First-principles data

Formula & Symmetry & System & Method & Remark & Result & experiment \\
\hline
Li5Ta3O10 & P-1 & - & r²SCAN & - & total magnetic moment per atom 0.00 μB per atom & - \\
TlLuAu2Br6 & P1 & - & HSEsol & - & volume per atom 34.6 Å³/atom & - \\
Sr2AuSi3 & Fddd & - & r²SCAN & - & bulk modulus B_0 70 GPa & - \\
Be2SnGeP4 & P222_1 & - & HSE & - & theoretical direct band gap 1.59 eV & - \\
Pb3InTe4 & Fm-3m & - & HSE & - & theoretical bandgap energy 0.23 eV & - \\
CsCaF3 & Pm-3m & - & a learned potential, quasi-harmonic to first order, on a structure that the potential relaxed and DFT didn't & - & α_c (300 K, MLIP) 15.8 ×10⁻⁶ K⁻¹ & - \\
Ni3Ge & P63/mmc & - & r²SCAN & - & pressure derivative of the highest zone-centre vibrational frequency 3.13 cm⁻¹ per GPa; mode Grüneisen parameter γ_i for the highest zone-centre optical mode 2.20; pressure coefficient of the highest-frequency Raman mode 3.16 cm⁻¹ per GPa; γ_min for Γ-point modes with ω > 50 cm⁻¹ 1.66; bulk modulus from hydrostatic compression 218 GPa; ω_max(Γ) without LO-TO splitting 310 1/cm & - \\
ErTaO4 & P2/c & temperature: 300 & r²SCAN & - & maximum directional lattice thermal conductivity at 300 K from the Boltzmann transport equation with r2SCAN 8.34 W/m·K; κ_L (avg., isotopically pure, 300 K, r2SCAN-BTE) 6.53 W/m·K; τ_4ph⁻¹/τ_tot⁻¹ for heat-carrying modes (r2SCAN-BTE, T = 300 K) 4.7 %; phonon mean free path at 50% cumulative lattice thermal conductivity at 300 K (BTE, r2SCAN) 24.7 nm; a-axis lattice thermal conductivity at 300 K (r2SCAN, phonon BTE) 7.51 W/m·K; b-axis κ_l at T = 300 K obtained by solving the BTE with the r²SCAN functional 4.45 W/m·K & - \\
Mg2AgB3 & P-3m1 & spin-orbit: if heavy & r²SCAN & - & logarithmic moment ω_log of the Eliashberg spectral function at the r2SCAN level, after any spin-orbit correction 50.5 meV; clean-limit λ_L (r2SCAN, SOC-corrected where applicable) 48 nm; ξ_0 (clean limit, r2SCAN + any SOC correction) 216 nm; r2SCAN Fermi-surface spread of the superconducting gap Δ_k, including any spin-orbit correction 257 %; electron–phonon coupling constant times mean square phonon energy (r2SCAN, including any spin–orbit correction) 2018 meV² & - \\
B3 TiC & - & - & HSE & - & formation energy per atom -0.26 eV atom⁻¹ & TiC (Fm-3m): formation enthalpy = -183.7 kJ/mol, or -0.952 eV/atom (298 K, composition close to stoichiometric) \\
Lu6Th2V5Re3B32 & Pm & - & r²SCAN & - & volume per atom 10.1 Å³/atom & - \\
Ca2Ti3O8 & C2/m & - & r²SCAN & - & total magnetic moment per atom 0.00 μB per atom & - \\
GaGe2AsH2Cl2 & P3m1 & - & r²SCAN & - & theoretical E_P at the smallest direct gap 11.76 eV & - \\
BaZn2P2 & P-3m1 & - & r²SCAN & - & bulk modulus B_0 65 GPa & - \\
YOI & P4/nmm & - & HSE & - & theoretical direct band gap 4.72 eV; theoretical band gap including spin-orbit coupling 4.18 eV & - \\
MgZr2N3 & P-3m1 & spin-orbit: if heavy & r²SCAN & - & r2SCAN square-wire resistivity ρ (w = 8 nm, T = 300 K, any SOC correction included) 62.2 uOhm cm & - \\
Zn8Si18O41(BO3)2 & C2 & (100) surface plane & r²SCAN & - & surface energy per unit area 0.96 J m-2 & - \\
W9C4 & R32 & - & r²SCAN & - & modulus of rigidity (G) 177 GPa; Young modulus 454 GPa & - \\
LaRh3Ga2 & P6/mmm & - & r²SCAN & - & volume per atom 17.5 Å³/atom & - \\
Ta2NbRu3 & Pmma & - & r²SCAN & - & bulk modulus B_0 262 GPa & - \\
Al2O3 & Cm & - & r²SCAN & - & modulus of rigidity (G) 91 GPa; Young modulus 226 GPa & Al2O3 (phase not stated): shear modulus = 155 GPa (ceramic, 99.9% pure), Young's modulus = 380 GPa (fibre) \\
Ra2AuAs & Fm-3m & - & r2SCAN+rVV10 & - & formation energy per atom -1.02 eV atom⁻¹ & - \\
Li5Si2B12 & Cmcm & no spin & r²SCAN & - & formation energy per atom -0.21 eV atom⁻¹ & - \\
NiTiSi2O7 & P1 & temperature: 300 & r2SCAN+U & without scattering by spins & largest eigenvalue of κ_lat (r2SCAN+U, phonon BTE, T = 300 K) 6.29 W/m·K; directionally averaged isotopically pure lattice thermal conductivity κ_lat at 300 K from the Boltzmann transport equation with r²SCAN+U 5.65 W/m·K; κ_ph,a (300 K, r2SCAN+U BTE) 5.45 W/m·K; r2SCAN+U phonon thermal conductivity in the b direction at 300 K from the Boltzmann transport equation 5.70 W/m·K; c-axis lattice thermal conductivity at 300 K from the Boltzmann transport equation with r2SCAN+U 5.77 W/m·K & - \\